La3BiSe3 [P213, no. 198] | r2SCAN meta-GGA | shear modulus 28 GPa | Young's modulus 72 GPa
YZrRe3Os [P63mc, no. 186] | r2SCAN meta-GGA | shear modulus 67 GPa | Young's modulus 183 GPa
Ti5CN3 [R3, no. 146] | r2SCAN meta-GGA | shear modulus 145 GPa | Young's modulus 359 GPa
Sc2HfZrCN3 [R3m, no. 160] | r2SCAN meta-GGA | shear modulus 181 GPa | Young's modulus 431 GPa
GdWO4Cl [C2/m] | r2SCAN meta-GGA | shear modulus 20 GPa | Young's modulus 55 GPa
HgMo3Te3 [P63/m, no. 176] | r2SCAN meta-GGA | shear modulus 10 GPa | Young's modulus 25 GPa
HfFe6Si6 [Immm, no. 71] | r2SCAN meta-GGA | shear modulus 113 GPa | Young's modulus 275 GPa
Mn2FeN3 [C2/c, no. 15] | r2SCAN meta-GGA | shear modulus 75 GPa | Young's modulus 197 GPa
NbNi6Al [P63/mmc, no. 194] | r2SCAN meta-GGA | shear modulus 104 GPa | Young's modulus 268 GPa
MgV3O4 [I4/mmm] | r2SCAN+U | shear modulus 108 GPa | Young's modulus 270 GPa
Sr8CuNiFe2Ge4O24 [P4mm, no. 99] | r2SCAN meta-GGA | shear modulus 107 GPa | Young's modulus 264 GPa
TlTaF6 [R-3, no. 148] | r2SCAN meta-GGA | shear modulus 9 GPa | Young's modulus 24 GPa
CaNiGe [Pnma, no. 62] | r2SCAN meta-GGA | shear modulus 38 GPa | Young's modulus 98 GPa
Pd3Ge2 [Pnma, no. 62] | r2SCAN meta-GGA | shear modulus 50 GPa | Young's modulus 136 GPa
Li3Mg12FeO16 [Im-3m, no. 229] | r2SCAN+U | shear modulus 118 GPa | Young's modulus 281 GPa
AgPH2 [P3121] | r2SCAN meta-GGA | shear modulus 2 GPa | Young's modulus 6 GPa